Calculations on Au5Al in Cmmm, orthorhombic with r²SCAN yield a calculated band-gap energy of 0.00 eV.
Calculations on NaAu2PSe4 in I222, orthorhombic with HSE yield a calculated band-gap energy of 1.62 eV.